Compound  Case  Theory  Remark  Energy change of the reaction (products minus reactants) [eV]
near-interface dangling-bond defect on a Si atom bonded to three other Si atoms, in HfO$_{2}$/SiO$_{2}$ on (001) silicon  0.6 Å into the Si from interface 4, the lower (001) face of Si against SiO2, total charge 0, reaction: Si-H + H2O → Si-OH + H2  HSE06  one path at one site in one model; an end point may not be fully relaxed; the path dips below its start; the products have a lower arrangement; not checked against measurements  -0.06
normal In-O bond near the amorphous SiO$_{2}$/amorphous InGaZnO$_{4}$ interface (model 2)  0.4 Å into the amorphous SiO2 from interface 1, total charge 0, reaction: among the atoms of In-O + H2, a step that breaks H-H and forms In-H and O-H  HISS  one path at one site in one model; not checked against measurements  1.28
regular O site near the interface between amorphous In$_{3}$GaZn$_{2}$O$_{8}$ and amorphous HfO$_{2}$ on top of it  3.4 Å into the amorphous HfO2 from interface 1, total charge +1, reaction: among the atoms of O-H, a step that breaks O-H and forms Zn-O and O-H  HISS  one path at one site in one model; not checked against measurements  0.00
Si dangling bond back-bonded to two O atoms and one Si atom near the SiO$_{2}$/Si$_{0.75}$Ge$_{0.25}$(110) interface (Si$_{0.75}$Ge$_{0.25}$ strained to Si)  1.4 Å into the amorphous SiO2 from interface 1, total charge 0, reaction: Si• + H2O → Si-OH + H  LC-ωPBE  one path at one site in one model; the released atom ends up bonded, not free; an end point may not be fully relaxed; the path dips below its start; not checked against measurements  -0.54
normal Hf-O bond near the interface of a-HfO$_{2}$ on a-InGa$_{3}$Zn$_{2}$O$_{8}$  1.6 Å into the amorphous HfO2 from interface 2, total charge 0, reaction: Hf-O + HF → Hf-F + H-O  r2SCAN  one path at one site in one model; the start was held apart, and is no minimum; not checked against measurements  -1.11
near-interface O vacancy in HfO$_{2}$/SiO$_{2}$/strained Si$_{0.75}$Ge$_{0.25}$(001) (in-plane lattice constant of Si)  2.6 Å into the amorphous SiO2 from interface 1, the upper (001) face of Si0.75Ge0.25 against SiO2, total charge 0, reaction: among the atoms of Si-Si + H2, a step that breaks H-H and forms Hf-O, Si-H and Si-H  r²SCAN+rVV10  one path at one site in one model; the reactants have a lower arrangement; not checked against measurements  -2.32
a Si dangling bond (backed by three Si) near the interface of HfO2 on Si(001)  0.6 Å into the Si from interface 1, the upper (001) face of Si against HfO2, total charge 0, reaction: Si• + H2O → Si-OH + H  RPBE  one path at one site in one model; the released atom ends up bonded, not free; an end point may not be fully relaxed; not checked against measurements  0.07
a regular O atom near the interface of amorphous Al2O3 on amorphous InGaZnO4  1.4 Å into the amorphous Al2O3 from interface 2, total charge +1, reaction: among the atoms of O-H, a step that breaks In-O, In-O, In-O, Zn-O, O-Al, O-H, Al-O and Al-O and forms In-O, In-O, In-O, O-Al, O-Al and O-H  r2SCAN  one path at one site in one model; may include a change elsewhere in the stack; an end point may not be fully relaxed; the products have a lower arrangement; not checked against measurements  0.84